First-principles data

MnHfAs$_{2}$O$_{8}$ in No. 119, Va$_{O}^{×}$ (2-fold site), 36-atom simulation cell, with respect to the elemental phases by PBEsol (remark: not the ground state) → formation energy 2.29 eV
PdPtGe in No. 129, O$_{i}^{×}$, 24-atom simulation cell, with respect to the elemental phases by PBEsol → formation energy -0.25 eV
Li2BaCaP2 in P-3m1, neutral Ar interstitial, 54-atom cell, from the pure elements by r²SCAN → formation energy 2.93 eV
SrMgGaGe$_{2}$ in No. 119, Va$_{Ge}^{×}$, 25-atom simulation cell, with respect to the elemental phases by HSE06 (remark: doubtful: it includes the strain energy of another functional's geometry) → formation energy 0.18 eV
Fe$_{3}$Co$_{2}$Ga$_{3}$ in No. 160, Co$_{Ga}^{×}$ (site 3 of 3), 48-atom simulation cell, with respect to the elemental phases by r²SCAN (remark: doubtful: the cells may be in different spin or electronic states, so their differences needn't come from the stated change) → formation energy 0.91 eV
Mo$_{3}$Ru in No. 223, Mo$_{Ru}^{×}$, 32-atom supercell, Ru-rich conditions by PBEsol → formation energy 0.02 eV
Zr3ZnN in Cmcm, neutral Zr vacancy (14-fold site), 30-atom cell, from the pure elements by HSE06 (remark: doubtful: it includes the strain energy of another functional's geometry) → formation energy 3.86 eV
Rb2Mn3S4 in C2/m, neutral Rb interstitial, 36-atom cell, from the pure elements by mBEEF (remark: not the ground state; doubtful: it includes the strain energy of another functional's geometry) → formation energy 2.36 eV
AgRhSnS$_{4}$ in No. 74, Va$_{Rh}^{×}$, 28-atom simulation cell, with respect to the elemental phases by PBEsol → formation energy 4.24 eV
Pd$_{2}$Ni$_{12}$Ge$_{7}$ in No. 174, Va$_{Pd}^{×}$ (site 1 of 2), 42-atom simulation cell, with respect to the elemental phases by optB86b-vdW (remark: doubtful: it includes the strain energy of another functional's geometry) → formation energy 1.17 eV
Ca$_{2}$AgIn$_{8}$ in No. 123, In$_{i}^{×}$, 44-atom simulation cell, with respect to the elemental phases by PET-MAD-S 1.6 (machine-learned potential) → formation energy -0.37 eV
CdHg$_{2}$S$_{3}$ in No. 119, Va$_{Cd}^{×}$, 30-atom simulation cell, with respect to the elemental phases by MS-B86bl (remark: doubtful: it includes the strain energy of another functional's geometry) → formation energy 3.29 eV
BaBiSe$_{3}$ in No. 2, Ba$_{i}^{×}$, 30-atom simulation cell, with respect to the elemental phases by PBEsol → formation energy -1.10 eV
TaPtSSe$_{3}$ in No. 156, Va$_{Se}^{×}$ (site 3 of 3), 24-atom simulation cell, with respect to the elemental phases by OFR2 (remark: doubtful: it includes the strain energy of another functional's geometry) → formation energy 1.79 eV
Sc$_{6}$Sb$_{3}$AsSe$_{2}$ in No. 12, Se$_{Sc}^{×}$ (site 1 of 2), 36-atom simulation cell, with respect to the elemental phases by HSE06 (remark: doubtful: it includes the strain energy of another functional's geometry) → formation energy 3.53 eV
SiGe in P1, neutral Si-on-Ge antisite (site 4 of 7), 28-atom cell, Si-rich by MACE-MPA-0 (machine-learned potential) → formation energy 0.04 eV
B6P2AsSb3 in P3m1, neutral Sb interstitial, 48-atom cell, from the pure elements by r²SCAN → formation energy 7.30 eV
Ce$_{4}$Rh$_{12}$Si in No. 229, Si$_{Rh}^{×}$ (12-fold site), 34-atom simulation cell, with respect to the elemental phases by HSE06 (remark: doubtful: it includes the strain energy of another functional's geometry) → formation energy -1.31 eV
Hf$_{2}$PdNi$_{3}$Al$_{2}$ in No. 115, Ni$_{Hf}^{×}$, 32-atom simulation cell, with respect to the elemental phases by PET-OMat-S (machine-learned potential) → formation energy 1.60 eV
AuAg14Bi in Amm2, neutral Ag vacancy (site 5 of 7), 32-atom cell, from the pure elements by r²SCAN → formation energy 0.90 eV
SrAlSi$_{2}$ in No. 164, Va$_{Sr}^{×}$, 32-atom simulation cell, with respect to the elemental phases by HSE06 (remark: doubtful: it includes the strain energy of another functional's geometry) → formation energy 3.22 eV
SnGeSi$_{4}$ in No. 164, Si$_{Sn}^{×}$, 36-atom simulation cell, with respect to the elemental phases by HSE06 (remark: doubtful: it includes the strain energy of another functional's geometry) → formation energy -0.55 eV
NbAu$_{2}$Zn$_{3}$ in No. 123, Va$_{Zn}^{×}$ (next to 8 Au and 4 Zn), 24-atom simulation cell, with respect to the elemental phases by r2SCAN-L (remark: doubtful: it includes the strain energy of another functional's geometry) → formation energy 0.35 eV
Cs$_{2}$AgAs in No. 63, Cs$_{i}^{×}$, 32-atom simulation cell, with respect to the elemental phases by SCAN (remark: doubtful: it includes the strain energy of another functional's geometry) → formation energy 2.34 eV
Mn$_{3}$Ge in No. 139, Mn$_{Ge}^{×}$, 32-atom supercell, Mn-rich conditions by PBEsol → formation energy 0.23 eV
Rb$_{2}$AuCl in No. 166, Va$_{Cl}^{×}$, 28-atom simulation cell, with respect to the elemental phases by r2SCAN+D4 → formation energy 4.66 eV
Co$_{9}$B$_{2}$Si$_{4}$ in No. 121, Va$_{Co}^{×}$ (4-fold site), 30-atom simulation cell, with respect to the elemental phases by PET-OMat-S (machine-learned potential) → formation energy 1.09 eV
CaMgAl4 in F-43m, neutral Al vacancy, 48-atom cell, from the pure elements by SOGGA (remark: doubtful) → formation energy 0.93 eV
ordered InP$_{0.25}$As$_{0.5}$Sb$_{0.25}$ in No. 111, Va$_{P}^{×}$, 32-atom simulation cell, with respect to the elemental phases by PBEsol → formation energy 2.05 eV
HfZr$_{2}$CrN$_{4}$ in No. 119, Va$_{Hf}^{×}$, 32-atom simulation cell, with respect to the elemental phases by PET-OMat-S (machine-learned potential) → formation energy 2.95 eV
KMnSbCl$_{6}$ in No. 149, H$_{i}^{×}$, 27-atom simulation cell, with respect to the elemental phases by PBEsol → formation energy 1.13 eV
MnCO₃ (manganese carbonate) in P2/c, neutral Mn vacancy defect, 40-site supercell, all Δμ = 0 relative to the elemental phases by LDA (remark: not the ground state; doubtful: it includes the strain energy of another functional's geometry) → formation energy 2.39 eV